Q: What does EV93 give for Mo4Se3 [R-3m]?
A: The density of states within about 0.2 eV of the Fermi level is 0.547 states/eV per atom.

Q: What does r²SCAN give for VInBiF6 [P3, no. 143] (remark: doubtful: two programs disagree under PBEsol)?
A: The lattice constant c is 4.850 Å.

Task: estimate the r²SCAN result for SrCl4 [P-1, no. 2].
Answer: hole mass (harmonic mean over directions) 2.253 m_e

Q: What does r²SCAN give for Ba2CaB2SeS5 [Cm, no. 8]?
A: The hole mass (harmonic mean over directions) is 0.842 m_e, the highest zone-centre vibration of the computed cell is 851.2 cm⁻¹ and the energy of mixing from Ba2CaB2S6 and Ba2CaB2Se6 in the C2/m structure is 0.243 meV/atom.

Q: What does r²SCAN give for Ga2SeTe2 [Imm2, no. 44] ((001) biaxial strain, ε = +1%) (remark: without LO-TO splitting)?
A: The highest zone-center phonon frequency is 262 cm⁻¹.

Task: estimate the LDA result for OCl2 [I41/amd, no. 141].
Answer: volume 17.8 Å³ per atom

Q: What does rSCAN give for ordered Ta0.5Nb0.5Mo [P4/mmm, no. 123]?
A: The volume is 16.6 Å³ per atom.

Q: What does r²SCAN+D3(BJ) give for Hf2Zr2C [P-3m1]?
A: The density of states within about 0.2 eV of the Fermi level is 0.611 states/eV per atom.

Q: What does r²SCAN give for TiNi5Al4 [P4/mmm] (on the lattice of ScNi5Al4)?
A: The mean distance to the nearest neighbour is 2.515 Å and the mean distance from the Ti site to its 14 nearest neighbours is 2.763 Å.

Task: estimate the r²SCAN+rVV10 result for BaPdIn [P-6m2, no. 187].
Answer: volume 29.8 Å³ per atom

Q: What does AM05 give for La4NiAl3 [Pmm2, no. 25] (remark: doubtful: it includes the strain energy of another functional's geometry)?
A: The formation energy is -0.26 eV per atom.

Task: estimate the GGA-PBEsol result for ScGe2GaSeS4 [Cm] (on the lattice of ScGe2SbSeS4) (remark: doubtful).
Answer: mean electronic relative permittivity 16.90 and long-wavelength refractive index (mean over directions) 4.111

Task: estimate the Stillinger-Weber (force field) result for CdHg5Se2Te4 [Cm] (remark: without LO-TO splitting).
Answer: highest zone-center phonon frequency 227 cm⁻¹

Q: What does r²SCAN give for CsRbLi2Hg2Se4 [Cmm2, no. 35]?
A: The static dielectric constant is 9.5.

Q: What does LDA give for K2MnCl4Br2 [I4/mmm] (-1.2% biaxial strain in the (001) plane)?
A: The net magnetic moment is 0.33 μB per atom.

Task: estimate the r²SCAN result for Ga2NAs [P3m1, no. 156] ((11-20) biaxial strain, ε = +0.5%) (remark: without LO-TO splitting).
Answer: highest zone-center phonon frequency 618 cm⁻¹